Task: estimate the r2SCAN result for an ordered alloy with Te on 1 of 8 As sites in GaAs (F-43m) (neutral Ga8As7Te cell of symmetry F-43m, in tension along [111], other stresses relaxed).
Answer: interatomic distance of the most elongated Ga-Te neighbor pair at 12.5% strain in tension 3.002 Å, interatomic distance of the most elongated Ga-Te neighbor pair at 15% strain in tension 3.176 Å, interatomic distance of the most elongated Ga-Te neighbor pair at 16.2% strain in tension 3.286 Å and interatomic distance of the most elongated Ga-Te neighbor pair at 17.5% strain in tension 3.480 Å